Simulation summary

CaHfRh4Si4 (space group P4/mmm, no. 123) by r2SCAN meta-GGA => unsigned quadrupole coupling constant (QCC) of Hf 531 MHz, frequency of the uppermost Hf NQR line 114 MHz, principal EFG component Vzz at the Rh site 0.56 ×10²¹ V/m², asymmetry parameter of the electric field gradient at Rh 0.25
PuZrB4 (space group P6/mmm, no. 191) by r2SCAN meta-GGA => unsigned quadrupole coupling constant (QCC) of B 0.282 MHz, frequency of the uppermost B NQR line 0.142 MHz
Ca2La2PdPt2 (space group C2/m) by r2SCAN meta-GGA => unsigned quadrupole coupling constant (QCC) of La 23.9 MHz, frequency of the uppermost La NQR line 5.05 MHz, principal EFG component Vzz at the Pd site -11.4 ×10²¹ V/m², asymmetry parameter of the electric field gradient at Pd 0.44, unsigned quadrupole coupling constant (QCC) of Pd 181 MHz, frequency of the uppermost Pd NQR line 52.6 MHz
MgAg14Ge (space group Amm2, no. 38) by r2SCAN meta-GGA => unsigned quadrupole coupling constant (QCC) of Ge 23.9 MHz, frequency of the uppermost Ge NQR line 3.97 MHz
CaMg14Hf (space group P4/mmm) by r2SCAN meta-GGA => unsigned quadrupole coupling constant (QCC) of Hf 281 MHz, frequency of the uppermost Hf NQR line 60.2 MHz
SrCuGe2 (space group Cmcm, no. 63) by r2SCAN meta-GGA => unsigned quadrupole coupling constant (QCC) of Cu 9.01 MHz, frequency of the uppermost Cu NQR line 5.08 MHz
Sc2RuAg (space group P4/mmm) by r2SCAN meta-GGA => unsigned quadrupole coupling constant (QCC) of Ru 78.1 MHz, frequency of the uppermost Ru NQR line 23.4 MHz, principal EFG component Vzz at the Ag site -3.70 ×10²¹ V/m², asymmetry parameter of the electric field gradient at Ag 0.00
BaSrLaBiO6 (space group Pc, no. 7) by r2SCAN meta-GGA => unsigned quadrupole coupling constant (QCC) of Sr 19.8 MHz, frequency of the uppermost Sr NQR line 3.07 MHz, principal EFG component Vzz at the La site -13.3 ×10²¹ V/m², asymmetry parameter of the electric field gradient at La 0.94, unsigned quadrupole coupling constant (QCC) of La 66.1 MHz, frequency of the uppermost La NQR line 12.8 MHz
Tl3HoAs2O6 (space group P-3m1, no. 164) by r2SCAN meta-GGA => unsigned quadrupole coupling constant (QCC) of O 5.35 MHz, frequency of the uppermost O NQR line 1.60 MHz
KSrPO4 (potassium strontium phosphate) (space group Pnma, no. 62) by r2SCAN meta-GGA => unsigned quadrupole coupling constant (QCC) of Sr 35.6 MHz, frequency of the uppermost Sr NQR line 5.45 MHz, principal EFG component Vzz at the P site -0.48 ×10²¹ V/m², asymmetry parameter of the electric field gradient at P 0.61
TiPd2Au (space group Pmmn, no. 59) by r2SCAN meta-GGA => unsigned quadrupole coupling constant (QCC) of Pd 17.1 MHz, frequency of the uppermost Pd NQR line 5.14 MHz
Na2Ni(SeO3)2 (space group P-3) by r2SCAN+U => unsigned quadrupole coupling constant (QCC) of Ni 1.52 MHz, frequency of the uppermost Ni NQR line 0.763 MHz, principal EFG component Vzz at the Se site -35.7 ×10²¹ V/m², asymmetry parameter of the electric field gradient at Se 0.00, principal EFG component Vzz at the O site 13.0 ×10²¹ V/m², asymmetry parameter of the electric field gradient at O 0.31